Simulation summary

When BaSrCrMoO₆ [F4̄3m] is calculated with r2SCAN, the bulk modulus is 178 GPa.
When NbSb₃O₇ [P1̄] is calculated with r2SCANh, the electronic permittivity is 5.20, the lowest optical vibration at Γ is -121 cm⁻¹ and the highest vibration at Γ, with the longitudinal shift is 872 cm⁻¹.